Q: What does PET-OMAD-S (machine-learned potential) give for MgAl2O4 spinel (Fd-3m) (-1% uniaxial strain along [001])?
A: The energy relative to the unstrained structure is 0.471 meV atom⁻¹ and the uniaxial normal stress (compression negative) is -1.542 GPa.

Task: estimate the PBEsol+D3(BJ) result for LiAlSi (F-43m) (biaxial ε_∥ = -2%, (110) plane).
Answer: energy relative to the unstrained structure 7.463 meV atom⁻¹ and average in-plane normal stress (+ tensile, − compressive) -3.699 GPa

Task: estimate the GFN1-xTB (tight binding) result for Ni3Si (Pm-3m) ([111] axis strained uniaxially by -0.8%).
Answer: energy relative to the unstrained structure 0.025 meV atom⁻¹ and uniaxial normal stress (compression negative) -0.405 GPa

Q: What does DFT (PBE) give for fluorite-type PtGa2 (biaxial ε_∥ = -2%, (110) plane) (remark: doubtful)?
A: The energy relative to the unstrained structure is 8.237 meV atom⁻¹.

Q: What does DFT (PBEsol) give for rock-salt BaS (Fm-3m) (under biaxial strain of +2.4% in the (001) plane, other dimensions fixed)?
A: The energy relative to the unstrained structure is 11.86 meV atom⁻¹ and the average in-plane normal stress (+ tensile, − compressive) is 2.484 GPa.

Task: estimate the CHGNet 0.3.0 (machine-learned potential) result for hcp Zr (under biaxial strain of +2% in the (0001) plane, other dimensions fixed).
Answer: energy relative to the unstrained structure 11.03 meV atom⁻¹ and average in-plane normal stress (+ tensile, − compressive) 3.399 GPa

Q: What does Stillinger-Weber (force field) give for Zn2STe (P-4m2) (-1.5% biaxial strain in the (001) plane)?
A: The energy relative to the unstrained structure is 4.705 meV atom⁻¹ and the average in-plane normal stress (+ tensile, − compressive) is -2.096 GPa.

Q: What does DFT (PBEsol) give for rock-salt SrO (Fm-3m) (-3% biaxial strain in the (001) plane, other dimensions held)?
A: The energy relative to the unstrained structure is 25.28 meV atom⁻¹ and the average in-plane normal stress (+ tensile, − compressive) is -8.671 GPa.

Task: estimate the CHGNet 0.3.0+D3(BJ) (machine-learned potential) result for zinc-blende GaAs (biaxial ε_∥ = +1.5%, (001) plane).
Answer: energy relative to the unstrained structure 0.940 meV atom⁻¹ and average in-plane normal stress (+ tensile, − compressive) 0.536 GPa

Q: What does PET-MAD-S 1.6 (machine-learned potential) give for Zr2N2S (P-3m1) (under biaxial strain of +2% in the (0001) plane, other dimensions fixed)?
A: The energy relative to the unstrained structure is 14.40 meV atom⁻¹ and the average in-plane normal stress (+ tensile, − compressive) is 7.554 GPa.

Q: What does LAK give for K2PtBr4 (P4/mmm) (under biaxial strain of +2% in the (001) plane, other dimensions fixed)?
A: The energy relative to the unstrained structure is 2.876 meV atom⁻¹ and the average in-plane normal stress (+ tensile, − compressive) is 0.727 GPa.

Q: What does DFT (PBE) give for cubic BaF2 (Fm-3m) (+3% uniaxial strain along [110])?
A: The energy relative to the unstrained structure is 4.189 meV atom⁻¹ and the uniaxial normal stress (compression negative) is 2.242 GPa.

Task: estimate the PET-MAD-S 1.6 (machine-learned potential) result for α-CaF2 ([001] axis strained uniaxially by +1%).
Answer: energy relative to the unstrained structure 0.573 meV atom⁻¹ and uniaxial normal stress (compression negative) 1.374 GPa

Task: estimate the GFN1-xTB (tight binding) result for Ga2AlAs3 (I-4m2) ([100] axis strained uniaxially by +1.5%).
Answer: energy relative to the unstrained structure 1.163 meV atom⁻¹ and uniaxial normal stress (compression negative) 1.044 GPa

Task: estimate the PET-OMAD-S+D3(BJ) (machine-learned potential) result for SrGaGeH (P3m1) (biaxial ε_∥ = +1.5%, (0001) plane).
Answer: energy relative to the unstrained structure 3.522 meV atom⁻¹ and average in-plane normal stress (+ tensile, − compressive) 2.089 GPa

Task: estimate the PET-MAD-S 1.6+D3(BJ) (machine-learned potential) result for rock-salt SrTe (Fm-3m) ([001] axis strained uniaxially by -1%).
Answer: energy relative to the unstrained structure 0.976 meV atom⁻¹ and uniaxial normal stress (compression negative) -0.889 GPa

Task: estimate the SevenNet-l3i5+D3(BJ) (machine-learned potential) result for 1T-SnSSe (biaxial ε_∥ = +1%, (0001) plane).
Answer: energy relative to the unstrained structure 1.778 meV atom⁻¹ and average in-plane normal stress (+ tensile, − compressive) 1.131 GPa

Task: estimate the DFT (PBE) result for MgMoN2 (P63/mmc) (-2% biaxial strain in the (0001) plane).
Answer: energy relative to the unstrained structure 16.61 meV atom⁻¹ and average in-plane normal stress (+ tensile, − compressive) -14.05 GPa

Q: What does DFT-LDA give for SiC (P-6m2) (biaxial ε_∥ = -1%, (0001) plane)?
A: The energy relative to the unstrained structure is 6.347 meV atom⁻¹ and the average in-plane normal stress (+ tensile, − compressive) is -7.798 GPa.

Task: estimate the PET-OMat-S (machine-learned potential) result for ZnAl2O4 spinel (Fd-3m) (+2.4% strain along the [001] axis, no transverse cell relaxation).
Answer: energy relative to the unstrained structure 4.799 meV atom⁻¹ and uniaxial normal stress (compression negative) 6.382 GPa

Q: What does PBE+D3(BJ) give for zinc-blende ZnTe (under biaxial strain of +1.6% in the (001) plane, other dimensions fixed)?
A: The energy relative to the unstrained structure is 4.759 meV atom⁻¹ and the average in-plane normal stress (+ tensile, − compressive) is 1.605 GPa.

Q: What does PET-OMat-S (machine-learned potential) give for GaAl2P2Sb (P3m1) ([0001] axis strained uniaxially by +1%)?
A: The energy relative to the unstrained structure is 0.915 meV atom⁻¹ and the uniaxial normal stress (compression negative) is 1.224 GPa.

Q: What does MACE-MPA-0 (machine-learned potential) give for bcc K ([110] axis strained uniaxially by +1%)?
A: The energy relative to the unstrained structure is 0.083 meV atom⁻¹ and the uniaxial normal stress (compression negative) is 0.036 GPa.

Q: What does PET-OMAD-S (machine-learned potential) give for α-quartz SiO2 (biaxial ε_∥ = -2.4%, (0001) plane)?
A: The energy relative to the unstrained structure is 3.814 meV atom⁻¹ and the average in-plane normal stress (+ tensile, − compressive) is -2.033 GPa.